Simulation summary

* Li2TiTaIr2Ga2 [P-4m2, tetragonal]: r2SCAN meta-GGA electronic density of states at the Fermi level N(E_F) 0.81 per eV per atom
* C17H12FNO3 [P21, monoclinic]: r2SCAN+rVV10 shifted to the HSE06 gap real part of the refractive index at 589 nm with the electric field 17° off the a axis 1.60, refractive index for 589 nm light polarised parallel to the b-axis 2.01, refractive index n for 589 nm light polarised at 15° to the c axis 2.15